{"compound": "a-InGaZnO4 (low density, 5.53 g/cc)", "system": "O atom (of a hydroxyl; neighbours Ga at 1.88 Å (which has 4 O), Zn at 2.09 Å (4 O), Zn at 2.12 Å (5 O); H at 0.976 Å; 0.98 Å from the defect) at interstitial H (charge +1; as a hydroxyl; nearest metals Ga at 2.3 Å, Zn at 2.6 Å, Zn at 2.7 Å, Ga at 2.9 Å and In at 3.1 Å)", "method": "r2SCAN with a full core hole", "remark": "such values missed their lab check; a learned potential made the glass", "O K-edge absorption onset shift relative to the same atom without the defect [eV]": 2.37, "E_centroid(with defect) − E_centroid(without defect) for the same atom's O K-edge absorption [eV]": 0.80}